polar orthorhombic (Pca21) ZrO2 with uncompensated vacancies on 6.25% of the O sites, stress-free, Zr32O60 cell, single domain, axis 1 the long one and 3 along the polarization as counted from fluorite by DFT-LDA (remark: not checked against measurements) => stiffness matrix element C11 376 GPa, stiffness matrix element C22 354 GPa, stiffness matrix element C33 271 GPa, stiffness matrix element C23 112 GPa, stiffness matrix element C13 118 GPa, stiffness matrix element C12 166 GPa
COOH* → CO* + OH* on Ni/Si-terminated NiSi(111) by rev-vdW-DF2 (remark: this method missed its lab check) => energy barrier for the surface reaction from the adsorbed initial state 0.58 eV
the gas-phase ion-pair formation e⁻ + AlH(NEtMe) → AlH⁻ + NEtMe⁺ (rearranged) + e⁻ by CCSD(T)//ωB97X-D3(BJ) (remark: not checked against measurements) => reaction threshold energy from thermochemistry at 0 K 7.48 eV
Ir adatom on free-standing 1H-MoSe2 monolayer with a MoSe_6 vacancy, one Mo removed with all six nearest Se by rev-vdW-DF2 on r2SCAN+rVV10 geometries (remark: the same calculation in r2SCAN+rVV10 missed its lab check; includes a lasting relaxation of the sheet; the empty opening is metastable) => adsorption energy at the most stable site, relative to the isolated atom (positive = bound) 8.76 eV, ΔE at the most stable site, relative to an adatom on the defect-free sheet -5.60 eV
vacuum-separated ZrO2 (001) slab containing 6 cation planes and constructed from the non-centrosymmetric orthorhombic structure (space group Pca2_1), polar c axis, 27 Å² surface cell with 3 H2O adsorbed per face and 1 H⁺ moved from the P+ face to the P− face by HSE06 on r2SCAN+rVV10 geometries (remark: not checked against measurements) => surface energy (mean of both faces, relative to the crystal and free H2O at 0 K) -0.4 J/m², E_rel w.r.t. monoclinic P21/c bulk and H2O(g) at 0 K -40.7 meV per cation, bulk energy difference ΔE, parent phase minus monoclinic (P21/c) phase 62.7 meV per cation
Ta(NH3)I4 on N-terminated ε-TaN(10-11) by optB88-vdW//rev-vdW-DF2 (remark: the same calculation in rev-vdW-DF2 missed its lab check; some starts fell apart, so it may be short-lived) => formation energy w.r.t. Ta(s) + HI(g) + NH3(g) + H2(g) -9.02 eV
HfO2:Sr (Pca2₁, 9.38% cation-site substitution, 4.69% of O sites vacant for charge balance), mechanically free, single Hf29Sr3O61 SQS, monodomain, long axis as 1, polarization as 3, sign of P taken from the fluorite reference by HSE (remark: not checked against measurements; the polar phase is strongly distorted) => stiffness matrix element C44 50 GPa, stiffness matrix element C55 27 GPa, stiffness matrix element C66 76 GPa
free pair of neutral scandium and titanium atoms, energetically lowest electronic state obtained by scalar-relativistic r2SCAN => HOMO energy at 0.5 Å -2.95 eV, HOMO energy at 0.6 Å -3.17 eV, HOMO energy at 0.7 Å -6.61 eV, HOMO energy at 0.8 Å -5.74 eV, HOMO energy at 0.9 Å -4.72 eV, HOMO energy at 1 Å -3.74 eV